Calculated properties

Compound & Case & Functional & Remark & Result \\
\hline
substitutional Al_Hf in the TiN(001)-electrode/a-HfO2/TiN(001)-electrode stack & 5.2 angstrom from the electrode's outer atomic plane at interface no. 1, inside non-crystalline HfO2, bonding partners 6 O, 8.6×10¹³ per square centimetre & HSE06 & one site in one model; a hybrid's energy for a metal is a doubtful reference; not checked against measurements & E_f at the electrode Fermi level, relative to fcc Al and hcp Hf 0.43 eV \\
TiN(001)/a-ZrO2/TiN(001) stack with 5.2 excess O nm⁻² and an interstitial F & 2.4 Å from the outermost electrode layer at interface 1, areal density 8.6×10¹³ cm⁻² & PBEsol & one site in one model; only metastable here; includes a wider rearrangement of the stack; not checked against measurements & formation energy at the metal gate Fermi level, chemical potential from F2 molecules -1.89 eV \\